{"compound": "ZnMgO₂(210)", "space_group": "#33", "method": "r²SCAN", "specific surface energy [J m-2]": 1.35}
{"compound": "CoVP(210)", "space_group": "#62", "method": "r²SCAN", "specific surface energy [J m-2]": 2.06}
{"compound": "HfSc₄N₅(001)", "space_group": "#139", "method": "r²SCAN", "specific surface energy [J m-2]": 1.48}
{"compound": "NiMoP(10-10)", "space_group": "#189", "system": "spin polarisation off", "method": "r²SCAN", "specific surface energy [J m-2]": 2.21}
{"compound": "Ru₂NiCa₂(0001)", "space_group": "#166", "system": "spin polarisation off", "method": "GGA-PBEsol", "specific surface energy [J m-2]": 0.35}
{"compound": "Nb₂Ba₄O₉(10-11)", "space_group": "#150", "method": "r²SCAN", "specific surface energy [J m-2]": 0.72}
{"compound": "In₂AgTiZr₄(411)", "space_group": "#140", "method": "r²SCAN", "specific surface energy [J m-2]": 1.59}
{"compound": "Ta₂Hg₂O₇(211)", "space_group": "#227", "method": "r2SCAN+rVV10", "remark": "may be polar", "specific surface energy [J m-2]": 1.52}
{"compound": "Zr₃GeN(131)", "space_group": "#63", "method": "r²SCAN", "specific surface energy [J m-2]": 1.92}
{"compound": "ZnPb₁₅S₃₂(11-2)", "space_group": "#5", "method": "r²SCAN", "specific surface energy [J m-2]": 0.23}
{"compound": "RhNiPrAs₂(101)", "space_group": "#129", "method": "r²SCAN", "specific surface energy [J m-2]": 1.15}
{"compound": "SnPt₂Hf₂Ge(111)", "space_group": "#122", "method": "r2SCAN+rVV10", "remark": "may be polar", "specific surface energy [J m-2]": 2.24}
{"compound": "InAlSb2", "space_group": "I-42d", "system": "(102) surface", "method": "r2SCAN+rVV10", "specific surface energy [J m-2]": 0.65}
{"compound": "Cu2MgO4", "space_group": "I41/amd", "system": "(103) surface", "method": "r2SCAN+U", "specific surface energy [J m-2]": 1.09}
{"compound": "Hg₂MgK₂S₄(011)", "space_group": "#72", "method": "r2SCAN+rVV10", "specific surface energy [J m-2]": 0.35}
{"compound": "Ag₅Sb₄O₁₂(01-15)", "space_group": "#160", "system": "same facet, different termination", "method": "r²SCAN", "specific surface energy [J m-2]": 0.86}
{"compound": "HfOs", "space_group": "Pm-3m", "system": "(100) surface", "method": "r²SCAN", "specific surface energy [J m-2]": 3.02}
{"compound": "C₃AsN₃F₈(110)", "space_group": "#15", "method": "r2SCAN+rVV10", "specific surface energy [J m-2]": 0.11}
{"compound": "RhSc₆Bi₈Sr₁₆TlO₄₈(-111)", "space_group": "#2", "method": "r²SCAN", "specific surface energy [J m-2]": 1.23}
{"compound": "Mo₃Na₂Se₄(010)", "space_group": "#2", "method": "r²SCAN", "specific surface energy [J m-2]": 0.43}
{"compound": "B20 FeGe", "space_group": "P213", "system": "(201) surface", "method": "r²SCAN", "specific surface energy [J m-2]": 1.17}
{"compound": "ZnLi₂F₄(21-31)", "space_group": "#148", "method": "r²SCAN", "specific surface energy [J m-2]": 0.44}
{"compound": "Zr₅Sc₅N₄(10-12)", "space_group": "#164", "method": "r²SCAN", "specific surface energy [J m-2]": 1.70}
{"compound": "BeRu₃(10-10)", "space_group": "#194", "method": "r²SCAN", "specific surface energy [J m-2]": 2.30}